Sr2MnTe2F2 in P-4m2
functional: r2SCAN
sizes of spin moments (with spin-orbit coupling, Mn): 4.30 μB